Simulation summary

## Pd, (0 0 1) surface, 17.4-Å-thick slab
PW91 results
electronic DOS in a window of about ±0.2 eV centered on the Fermi energy: 2.132 states/eV per atom

## Sn3Ge2Si (P3m1, trigonal), As dopant on a Sn site (next to 3 Ge and 1 Sn), sublattice concentration 1/12
WC results
remark: doubtful: it includes the strain energy of another functional's geometry
substitution energy E_sub: 0.49 eV